compound	case	method	remark	H − H(separated reactants) at 298 K [kJ/mol]
the reactant complex of the gas-phase addition RuOF4 + N2H4 → Ru(NH2NH)(OH)F4	singlet	PBE0-D3(BJ)//ωB97X-D3(BJ)	not checked against measurements	-113.8